Computed values

According to revPBE+D3(BJ), the (11-20) surface of In2PSb (space group R3m) (6.7 Å film) (remark: doubtful: it includes the strain energy of another functional's geometry) has a surface energy per unit area of 0.7 J/m2.
At the PBE level, the (100) surface of Ru3Ir (space group Imm2) (5.4 Å film) (remark: doubtful: it includes the strain energy of another functional's geometry) shows a surface energy per unit area of 3.4 J/m2.
At the rev-vdW-DF2 level, metallic silver (0001) (space group R-3m, #166) (slab thickness = 21.8 Å) shows a surface energy per unit area of 1.0 J/m2. Experiment gives Ag (Fm-3m) a mean surface energy of 1.14 J/m² (crystal-vapour).
At the revPBE+D3(BJ) level, the (11-20) surface of rhombohedral LaGaO3 (space group R-3c) (11.1 Å film) (remark: doubtful: it includes the strain energy of another functional's geometry) shows a surface energy per unit area of 1.6 J/m2.
At the revPBE level, B2 ScAg (110) (slab thickness = 7.2 Å) (remark: doubtful: it includes the strain energy of another functional's geometry) shows a surface energy per unit area of 1.0 J/m2.
According to PET-MAD-S 1.6 (machine-learned potential), the (11-20) surface of Li2SnN2 (space group P-3m1) (9.8 Å film) has a surface energy per unit area of 1.5 J/m2.
At the PBE level, α-strontium (001) (slab thickness = 9.0 Å) shows a surface energy per unit area of 0.3 J/m2.
At the PBE level, GaAl2 (100) (space group C2/m, #12) (slab thickness = 14.1 Å) (remark: doubtful: it includes the strain energy of another functional's geometry) shows a surface energy per unit area of 0.6 J/m2.
According to PBE, VWN2 (100) (space group Imm2, #44) (slab thickness = 5.7 Å) has a surface energy per unit area of 2.6 J/m2.
According to PBE, elemental tantalum (111) (space group Im-3m, #229) (slab thickness = 6.6 Å) (remark: doubtful: it includes the strain energy of another functional's geometry) has a surface energy per unit area of 2.8 J/m2. Experimentally, Ta (Im-3m) has a mean surface energy of 2.5 J/m² (solid at melting point).
According to WC, the (0001) surface of hexagonal Na3Sb (space group P63/mmc) (14.2 Å film) (remark: doubtful: it includes the strain energy of another functional's geometry) has a surface energy per unit area of 0.3 J/m2.
According to PBEsol, GaAl4P3As2 (11-20) (space group R3m, #160) (slab thickness = 7.9 Å) has a surface energy per unit area of 0.9 J/m2.
According to PET-OMat-S (machine-learned potential), the (11-20) surface of TiMoCS (space group P-6m2) (6.4 Å film) has a surface energy per unit area of 1.6 J/m2.
According to PBEsol, FeNiSi2 (010) (space group Pmn21, #31) (slab thickness = 10.6 Å) (remark: doubtful) has a surface energy per unit area of 3.1 J/m2.
According to r2SCAN, In4AlSb5 (010) (space group Cm, #8) (slab thickness = 9.1 Å) has a surface energy per unit area of 0.5 J/m2.
According to PBE, rutile vanadium(IV) oxide (100) (space group P42/mnm, #136) (slab thickness = 11.3 Å) has a surface energy per unit area of 0.6 J/m2.
At the PBE level, Al2CS (11-20) (space group R3m, #160) (slab thickness = 3.5 Å) shows a surface energy per unit area of 0.7 J/m2.
According to PBE+D3(BJ), chalcopyrite-type CuPN2 (110) (slab thickness = 6.2 Å) (remark: doubtful: it includes the strain energy of another functional's geometry) has a surface energy per unit area of 1.9 J/m2.
According to PET-OMat-S (machine-learned potential), the (110) surface of zinc-blende ZnSe (space group F-43m) (6.1 Å film) has a surface energy per unit area of 0.3 J/m2. In experiments on it, the surface energy is 0.6 J/m² ((110) face, fracture energy, fracture experiments).
At the PW91+U level, the (11-20) surface of CdZnSe2 (space group P3m1) (4.1 Å film) (remark: doubtful: it includes the strain energy of another functional's geometry) shows a surface energy per unit area of 0.2 J/m2.
At the PBE level, InGaN2 (010) (space group Pmc21, #26) (slab thickness = 5.8 Å) (remark: doubtful: it includes the strain energy of another functional's geometry) shows a surface energy per unit area of 1.3 J/m2.
According to PET-OMAD-S (machine-learned potential), SnGe2SeTe2 (11-20) (space group P3m1, #156) (slab thickness = 4.2 Å) has a surface energy per unit area of 0.2 J/m2.
According to PBE, CoNiGeSi (010) (space group P21/m, #11) (slab thickness = 8.1 Å) (remark: doubtful: it includes the strain energy of another functional's geometry) has a surface energy per unit area of 2.0 J/m2.
According to MACE-MPA-0 (machine-learned potential), KCaCO3F (11-20) (space group P-6m2, #187) (slab thickness = 5.1 Å) has a surface energy per unit area of 0.5 J/m2.
According to PBEsol, the (010) surface of thenardite (Na2SO4) (space group Fddd) (4.9 Å film) has a surface energy per unit area of 0.3 J/m2.
At the PET-OMAD-S (machine-learned potential) level, MgZnSe2 (11-20) (space group R3m, #160) (slab thickness = 8.2 Å) shows a surface energy per unit area of 0.4 J/m2.
At the PBE+D3(BJ) level, HgZnS2 (11-20) (space group R3m, #160) (slab thickness = 6.0 Å) (remark: doubtful: it includes the strain energy of another functional's geometry) shows a surface energy per unit area of 0.5 J/m2.
At the LDA level, Cd2SSe (100) (space group Pmn21, #31) (slab thickness = 8.3 Å) shows a surface energy per unit area of 0.4 J/m2.
According to r2SCAN+rVV10, the (11-20) surface of MgZrN2 (space group R-3m) (4.8 Å film) (remark: doubtful: it includes the strain energy of another functional's geometry) has a surface energy per unit area of 3.3 J/m2.
According to SevenNet-l3i5 (machine-learned potential), TiVC2 (10-10) (space group R-3m, #166) (slab thickness = 3.5 Å) has a surface energy per unit area of 2.6 J/m2.
At the PET-MAD-S 1.6 (machine-learned potential) level, indium metal (001) (space group I4/mmm, #139) (slab thickness = 4.6 Å) shows a surface energy per unit area of 0.5 J/m2. When In (I4/mmm) is measured, the mean surface energy is 0.63 J/m² (generally measured just below melting point).
At the PBEsol level, In4AlAs5 (010) (space group Cm, #8) (slab thickness = 8.6 Å) (remark: doubtful: it includes the strain energy of another functional's geometry) shows a surface energy per unit area of 0.6 J/m2.